First-principles data

Compound & Symmetry & Case & Functional & Result \\
\hline
SrLaRh$_5$As$_2$ & P4/mmm & Gd incorporated on the La sublattice ($\mathrm{Gd_{La}}$), 1/4 substitution & DFT (PBEsol) & a-axis lattice constant 4.176 Å; unit-cell parameter c 9.178 Å; average distance from the dopant site to its 12 nearest neighbors 2.919 Å; volume change per atom -0.596 % \\
In3Ga3P2As4 & P3m1 & Cd substituting for In (next to 4 P), 1 in 9 & r2SCAN meta-GGA & a-axis lattice constant 4.089 Å; unit-cell parameter c 20.41 Å; average distance from the dopant site to its 4 nearest neighbors 2.539 Å; volume change per atom -0.231 % \\
Sn$_8$Si$_7$C & P1 & - & r2SCAN meta-GGA & a-axis lattice constant 4.125 Å; lattice parameter b 9.355 Å; unit-cell parameter c 11.03 Å \\
Ag3Cu2Al2 & R3m & Rh substituting for Cu (next to 6 Ag and 6 Cu), 1 in 8 & r2SCAN meta-GGA & a-axis lattice constant 2.827 Å; unit-cell parameter c 46.13 Å; average distance from the dopant site to its 12 nearest neighbors 2.792 Å; volume change per atom 0.274 % \\
InGaBAs3 & Imm2 & C substituting for As (next to 2 B), 1 in 15 & r2SCAN meta-GGA & a-axis lattice constant 3.769 Å; lattice parameter b 3.897 Å; unit-cell parameter c 16.83 Å; average distance from the dopant site to its 2 nearest neighbors 1.581 Å; volume change per atom -2.792 % \\
ordered Ge$_{0.125}$Si$_{0.875}$ & P$\bar{4}$m2 & Sb incorporated on the Ge sublattice ($\mathrm{Sb_{Ge}}$), 1/4 substitution & r2SCAN meta-GGA & a-axis lattice constant 3.890 Å; unit-cell parameter c 10.93 Å; average distance from the dopant site to its 4 nearest neighbors 2.562 Å; volume change per atom 1.146 % \\
Zn$_7$S$_2$Te$_5$ & R3m & Se incorporated on the S sublattice ($\mathrm{Se_{S}}$) (site 1 of 2), 12.5% Se-doped & HSE06 hybrid DFT & a-axis lattice constant 4.215 Å; unit-cell parameter c 72.21 Å; average distance from the dopant site to its 4 nearest neighbors 2.551 Å; volume change per atom 0.449 % \\
D03 Fe$_3$Al & - & Ir incorporated on the Fe sublattice ($\mathrm{Ir_{Fe}}$) (next to 8 Fe), 1/24 substitution & r2SCAN meta-GGA & a-axis lattice constant 5.808 Å; average distance from the dopant site to its 8 nearest neighbors 2.564 Å; volume change per atom 1.130 % \\